Computed values

Al(CH3)2ClF adsorbed on Al/Ru-terminated RuAl(110) was studied in rev-vdW-DF2 (remark: an adsorbate has partly split), where its closest Al(ads)–Ru(surf) contact equals 2.44 Å, its shortest aluminum-aluminum bond from adsorbate to surface equals 2.85 Å, its closest C(ads)–Ru(surf) contact equals 2.27 Å, its closest H(ads)–Ru(surf) contact equals 1.87 Å, its closest Cl(ads)–Ru(surf) contact equals 2.53 Å and its closest Cl(ads)–Al(surf) contact equals 2.63 Å.